Computed values

Task: estimate the CCSD(T)//ωB97X-D3(BJ) result for the gas-phase dissociative ionization e⁻ + AuMe3 → AuMe2 + CH3⁺ + 2 e⁻ (remark: not checked against measurements).
Answer: thermochemical reaction threshold ΔE(0 K) 11.59 eV

Task: estimate the ωB97X-D3(BJ) result for gaseous HfHF3.
Answer: total dipole moment 0.04 D

Task: estimate the PBEsol result for the band of the twist of SiH2 bonded to two Ge (2 modes per cell) at the reacting site before the step H* + H* → H2(g) (with both atoms from the first of two neighbouring top atoms that aren't dimerised (SiH-H and SiH-H); each site atom also has an outer H) on H-covered Ge(001)-2×1, with its top layer of Si (slab model with a cell area of 2.6 nm²).
Answer: intensity-weighted band center in the harmonic approximation 572 cm^-1

Q: What does PBEsol + Boltzmann transport with a constant relaxation time give for CaNi₄B (P6/mmm) (crystal structure from r2SCAN) (remark: the same calculation in r2SCAN missed its lab check on Hall coefficients for a constant mean free path)?
A: The ordinary R_H (B ∥ a, B → 0, 295 K) is -3.23 ×10⁻¹⁰ m³/C, the 295 K low-field ordinary Hall coefficient (B along c, electrons negative, holes positive) is 1.03 ×10⁻¹⁰ m³/C and the ordinary Hall coefficient R_0 in the weak-field limit at 295 K, averaged over directions (negative for electron-like carriers) is -1.81 ×10⁻¹⁰ m³/C.